formula	symmetry	system	functional	remark	result
TiTaSnSe6	P3m1	on the lattice of HfTaSnSe6	r2SCAN meta-GGA	-	density of states within about 0.2 eV of the Fermi level 0.361 states/eV per atom
Y2RuZn2	I4/mmm	-	r2SCAN meta-GGA	doubtful	density of states within about 0.2 eV of the Fermi level 0.338 states/eV per atom
BaFe2C2	I4/mmm	-	LDA (VWN)	-	density of states within about 0.2 eV of the Fermi level 0.668 states/eV per atom
CdCuHf	No. 129	-	HSE06 hybrid DFT	-	density of states within about 0.2 eV of the Fermi level 0.620 states/eV per atom
AlCu7	No. 225	-	SCAN	-	density of states within about 0.2 eV of the Fermi level 0.250 states/eV per atom
Pd2InAu	No. 123	-	r2SCAN meta-GGA	-	density of states within about 0.2 eV of the Fermi level 0.282 states/eV per atom
Ag8Pt	No. 139	-	DFT (PBEsol)	-	density of states within about 0.2 eV of the Fermi level 0.259 states/eV per atom; shear modulus (Hill average) 41.48 GPa; Young's modulus (Hill average) 112.7 GPa; elastic constant C11 199.5 GPa; elastic constant C12 80.06 GPa; elastic constant C13 118.9 GPa
IrRuSrSe6	No. 149	-	PBEsol+SOC	-	density of states within about 0.2 eV of the Fermi level 0.474 states/eV per atom